First-principles data

We ran DFT (r2SCAN) on substitutional magnesium on the molybdenum site in monoclinic ZnMoO$_4$ (on 1 of 4 sublattice sites) and found that its a-axis length is 4.620 Å, its unit cell dimension b is 5.747 Å, its lattice parameter c is 5.011 Å, its mean dopant-site bond length (CN = 4) is 2.045 Å and its per-atom volume change ΔV/V$_0$ is 1.756 %.
When MoCo$_3$Ni$_4$ in #139 is calculated with DFT (PBEsol), the bulk elastic modulus is 247 GPa.
We ran r2SCAN+D3(BJ) on a two-dimensional (2D) nanosheet of NbSe$_5$ in #63 (3-layer slab) and found that its DOS within ~0.2 eV of E$_F$ is 0.305 states/eV per atom.
When Mn5Si in P4/mmm is calculated with DFT (r2SCAN) (remark: doubtful: it relaxed to a cell whose proportions differ from the given one's by over 8%), the lowest optical-branch frequency at the BZ center (negative for an imaginary mode) is 125.8 cm⁻¹.
We ran PET-OMAD-S (machine-learned potential) on a neutral Se vacancy in a sheet of SnZnSeTe (36-atom cell, from the pure elements) and found that its formation enthalpy is 2.36 eV.
We ran BLYP on ordered W$_{1.5}$Mo$_{0.5}$Cr in #123 (remark: doubtful: it includes the strain energy of another functional's geometry) and found that its E$_{form}$ is 0.09 eV/atom.
When Cr$_8$N in #136 is calculated with DFT (PBEsol), the bulk elastic modulus is 283 GPa.
We ran PET-OMat-S (machine-learned potential) on Ba$_2$Sr$_2$TiCoO$_8$ in #38 and found that its arithmetic mean of the Voigt and Reuss shear moduli is 57.69 GPa, its VRH Young's modulus is 145.3 GPa, its maximum phonon frequency at Γ (simulation cell) is 699.8 cm⁻¹, its ΔH$_{mix}$ relative to Sr$_4$TiCoO$_8$ (Cmmm) and Ba$_4$TiCoO$_8$ (Cmmm) is 18.02 meV per atom, its Hill-averaged Poisson ratio is 0.260 and its aggregate compressional wave velocity V$_P$ is 5.618 km s⁻¹.